| Formula | Space group | Case | Functional | Remark | Result | expt. |
|---|---|---|---|---|---|---|
| fcc Ir | - | - | DFT-r2SCAN | - | D(E) averaged from about 0.2 eV below to about 0.2 eV above E_F 0.894 states/eV per atom; Fermi velocity averaged over the Fermi surface 8.036 10⁵ m/s; temperature of fusion (T_fus) 2316 K | melting point = 2720 K (IPTS-68 scale) |
| monoclinic IrCoGeSi | P2_1 | uniaxially strained by -1% along [001] | DFT (LDA) | doubtful: the average over energy may be far from the value at the Fermi level itself, and can even change the other way | D(E) averaged from about 0.2 eV below to about 0.2 eV above E_F 0.354 states/eV per atom | - |
| trigonal TaWC2 | P3m1 | - | DFT-r2SCAN | - | D(E) averaged from about 0.2 eV below to about 0.2 eV above E_F 0.554 states/eV per atom; Fermi velocity averaged over the Fermi surface 3.854 10⁵ m/s | - |
| B2 MgAg | Pm-3m | +3% biaxial strain in the (001) plane | PW91 | - | D(E) averaged from about 0.2 eV below to about 0.2 eV above E_F 0.293 states/eV per atom; Fermi velocity averaged over the Fermi surface 12.48 10⁵ m/s; elastic strain energy 7.508 meV per atom; mean in-plane normal stress in the tension-positive convention 2.293 GPa | - |